Computed values

In₃GaP₃Sb (space group Amm2, No. 38) / DFT-r2SCAN / a-axis length: 4.221 Å / unit cell dimension b: 8.401 Å / unit cell dimension c: 11.94 Å